When ZnIn2Se4 [I-4] is calculated with DFT-PBEsol, the cell parameter a is 5.668 angstrom, the lattice parameter c is 11.48 angstrom, the calculated density is 5.501 g/cm3 and the nearest-neighbor distance averaged over all atoms is 2.499 angstrom. Experimentally, it has a = 5.711, c = 11.42 Å (defect chalcopyrite, 298 K) and a density of 5.44 g/cm³ (defect chalcopyrite).